First-principles data

When Ba8Cd3Cu3Zn2 (space group P1, #1) is calculated with r2SCAN, the density of states within about 0.4 eV of the Fermi level is 0.900 states/eV per atom. When Be4FePb (space group F-43m, #216) is calculated with BEEF-vdW, the Poisson's ratio (Hill average) is 0.384, the longitudinal speed of sound in a polycrystal is 4.567 km/s, the transverse speed of sound in a polycrystal is 1.980 km/s and the elastic Debye temperature is 300.1 K. When Sn7S5Se2 (space group C2/m, #12) is calculated with PBEsol, the mean distance from the Sn site to its 6 nearest neighbours is 2.902 Å. We ran r2SCAN+rVV10 on ZrSnPt2Se8 (space group P1, #1) ((001)-plane biaxial strain: +1%) and found that its energy relative to the unstrained cell is 1.215 meV/atom and its mean in-plane stress, positive in tension is 0.865 GPa. We ran r2SCAN on Ir7Sn (space group Fm-3m, #225) and found that its bulk modulus is 331 GPa. We ran MN15-L on ZrIrPb (space group P-62m, #189) and found that its computed band gap is 0.00 eV. We ran r2SCAN on wurtzite InAs (space group P63mc) (+2% uniaxial strain along [0001]) and found that its mean transverse strain is -0.387 %. When ScMn2Zn4 (space group I4/mmm, #139) is calculated with PBEsol (remark: not the ground state), the formation energy is -0.10 eV per atom. When Sc2Al3SiGe (space group P-1, #2) (P-1-ordered, unlike-pair fraction 100%) is calculated with HSE06 (remark: doubtful: it includes the strain energy of another functional's geometry), the formation energy is -0.54 eV per atom. When GaVSe4 (space group Pnc2, #30) is calculated with LDA (remark: doubtful: it includes the strain energy of another functional's geometry), the formation energy is -0.44 eV per atom. When CoCuAuNi2 (space group P4mm, #99) ((001)-plane biaxial strain: -0.8%) is calculated with LDA, the density of states within about 0.2 eV of the Fermi level is 1.021 states/eV per atom, the spin polarisation near the Fermi level is -54.84 % and the largest spin moment on one atom is 1.673 μB. We ran PET-OMAD-S (machine-learned potential) on Y3In3ZrTe8 (space group R-3m) (remark: without LO-TO splitting) and found that its highest zone-center phonon is 195 cm⁻¹.